Calculated properties

r2SCAN meta-GGA gives the (11-20) surface of NiCu8Ge3 (nickel copper germanide) in P63 (spin polarisation off) a surface energy of 1.22 J/m².

r2SCAN meta-GGA predicts that the (111) surface of Ti3Si (titanium silicide) in Pm-3m has a surface energy of 1.91 J/m².

r2SCAN meta-GGA predicts that the Na2Ba2YB3N6(001) surface in Fmmm has a surface energy of 0.88 J/m².

r2SCAN meta-GGA gives the intermetallic LiRhAl2(331) surface in Fm-3m a surface energy of 1.45 J/m².

r2SCAN meta-GGA predicts that the (11-1) surface of Ca4WO7 (calcium tungsten oxide) in P21 has a surface energy of 1.06 J/m².

r2SCAN meta-GGA gives the (110) surface of Ni4CuGa3 in Im-3m (no spin) a surface energy of 1.48 J/m².

r²SCAN+U predicts that the (11-26) surface of Cr3VO6 (chromium vanadium oxide) in R-3 has a surface energy of 1.93 J/m².

r²SCAN+rVV10 predicts that the ordered In0.875Al0.125As(331) surface in F-43m (remark: may be polar) has a surface energy of 0.88 J/m².